First-principles data

Q: What does hybrid DFT (HSE06) give for a Si vacancy near the interface of nitrided SiO2 on the polar faces of 4H-SiC (6.4 Å into the 4H-SiC from interface 2, the C face, (000-1), of 4H-SiC against nitrided SiO2, at a site bonded to 4 C) (remark: one site in one model)?
A: The net spin moment (charge state -4) is 0.00 μB and the shortest distance across the vacancy, C-C (charge state -4) is 3.37 Å.

Task: estimate the DFT (r2SCAN) result for Pd diffusion via vacancies in cubic zirconium monocarbide [Fm-3m] (on Zr's site, paired with a vacancy of Zr) (remark: not checked against measurements; a lower path may be missing; activation energies built on it missed their lab check).
Answer: migration barrier (in all three dimensions) 4.51 eV and top of the highest hop in which the guest moves (above the lowest guest-vacancy pair) 4.27 eV

Q: What does ωB97M-V//ωB97X-D3(BJ) give for the gas-phase abstraction Rh(EtCp)(CO)2 + OH → Rh(cyclo[C(CHCH3)CHCHCHCH])(CO)2 + H2O?
A: The Eckart tunneling factor at the highest transition state (100 °C) is 1, the Eckart tunneling factor at the highest transition state (200 °C) is 1, the Eckart tunneling factor at the highest transition state (300 °C) is 1 and the Eckart tunneling factor at the highest transition state (400 °C) is 1.

Q: What does r²SCAN+rVV10 give for a surface Al atom (bonded to F and 4 O, and to O of the adsorbate; 1.8 Å below the adsorbate-free surface's top heavy atom) beside intact adsorbed W(CO)6 on a-Al2O3 (7.2 F/nm²) (coverage 0.90 per nm²) (remark: one small patch, and a learned potential made the glass; the surface is metastable, as it has a lower form)?
A: The bond length Al-F is 1.81 Å, the shortest bond length Al-O is 1.82 Å, the longest bond length Al-O is 2.02 Å and the bond length Al-O (to the adsorbate) is 2.05 Å.

Q: What does RPBE on rescaled r²SCAN geometries give for a freestanding 1.93 nm (0001) film of hexagonal Al3Ir [P6_3/mmc] (15 atomic layers, both faces Al-terminated and cut 1.32 Å above the next Al/Ir layer, 300 K, current along [11-20]) (remark: not checked against measurements)?
A: The ballistic conductance per width (Fermi level shifted by -0.2 eV) is 8.97 G₀/nm, the ballistic conductance per width (Fermi level shifted by -0.1 eV) is 8.43 G₀/nm, the ballistic conductance per width (Fermi level shifted by +0.1 eV) is 8.62 G₀/nm and the ballistic conductance per width (Fermi level shifted by +0.2 eV) is 8.37 G₀/nm.

Q: What does harmonic transition-state theory on RPBE//rev-vdW-DF2 give for bond scission in SiHCl2* yielding SiCl2* + H* on Si-terminated HfSi(210) (axes chosen so that b < c < a)?
A: The log10 of the forward rate constant in s⁻¹ (200 °C) is 8.5, the log10 of the forward rate constant in s⁻¹ (300 °C) is 9.3, the log10 of the forward rate constant in s⁻¹ (400 °C) is 9.9 and the log10 of the backward rate constant in s⁻¹ (300 °C, per site at unit coverages) is 11.5.

Q: What does DD-RSH-CAM give for interstitial C in MgZn3Se4 [P-43m] (an ordered alloy) (remark: a lower state may be missing; this method missed its lab check on levels)?
A: The zero phonon line (electron capture at charge +1) is 1.72 eV and the relaxation energy (electron capture at charge +1) is 2.20 eV.

Q: What does DFT (r2SCAN) give for an In atom (bonded to 6 O; 3.97 Å from the defect) at interstitial H (charge -1; as H on metal; nearest metals Ga at 1.5 Å, Ga at 2.2 Å, Ga at 2.6 Å, Ga at 3.2 Å and Ga at 3.3 Å) in a-InGaO (In:Ga = 1:5) (remark: not checked against measurements; a learned potential made the glass; usually not the lowest form at this charge; without the cell's charged background, about 0.2 eV higher per unit of positive charge; with the core hole its sign may differ)?
A: The initial-state In 1s binding-energy shift (relative to its element's mean in the defect-free film) is 0.26 eV and the initial-state In 1s binding-energy shift (relative to the same atom without the defect) is 0.10 eV.

Q: What does optB88-vdW//rev-vdW-DF2 give for the elementary step HCHO* → CH2* + O* on CO-covered Mo(110) with 12.5 preadsorbed CO per nm² (1.12 nm² cell) (remark: the same calculation in rev-vdW-DF2 missed its lab check on clean surfaces' barriers)?
A: The activation barrier from the adsorbed reactant is 0.96 eV, the reverse activation barrier from the separately adsorbed products is 2.08 eV and the energy of the transition state less that on the clean surface, both relative to the gas is 2.09 eV.

Q: What does PBE0-D3(BJ) on r²SCAN+rVV10 geometries give for the reaction Ga-O + NH3 → Ga-NH2 + H-O of one molecule with one Ga-O bond in amorphous-phase Ga2O3 (at one 1.84 Å bond picked as typical, with the attacked Ga bonded to 4 O, and the leaving O to 3 Ga at angles of 114° and 114° to the bond) (remark: not checked against measurements; a learned potential made the glass; other bonds change too; the search is unsure in glasses with a metal; includes a lasting rearrangement of the glass)?
A: The energy of the molecule beside the bond before it reacts (relative to the free gas and the empty glass) is 0.53 eV.

Q: What does DFT (PBEsol) give for Ga at the coincidence interface of Mo(001) with TiN(001) (one solute atom per 0.79 nm², matched at 8:9 surface cells, rotated by 45°, TiN strained by -0.7% and -0.7%) (remark: not checked against measurements; an idealized interface, with no sites tried inside the TiN)?
A: The segregation energy from a substitutional site in bulk Mo (negative if bound) (most stable site) is -1.58 eV.

Task: estimate the HSE06 on r²SCAN+rVV10 geometries result for polar orthorhombic (Pca21) HfO2 with N on 1.56% of the anion sites and H on 1.56% of the anion sites (stress-free, Hf32O62NH cell, lowest unconstrained path found for polarization reversal in 32 formula units) (remark: not checked against measurements).
Answer: switching barrier 64.4 meV per formula unit